Simulation summary

missing O atom with 2 H atoms added, near the boundary of monoclinic HfO2(001) on amorphous SiO2, within monoclinic HfO2, 0.7 Å away from interface no. 1 | r²SCAN (remark: one site in one model; not checked against measurements) | binding energy (positive if bound) relative to 2 separate atoms of interstitial H 4.7 Å into the monoclinic HfO2 (Fermi level at mid-gap of monoclinic HfO2): 1.21 eV | binding energy (positive if bound) relative to 2 separate atoms of interstitial H 4.7 Å into the monoclinic HfO2 (Fermi level at the CBM of monoclinic HfO2): 1.56 eV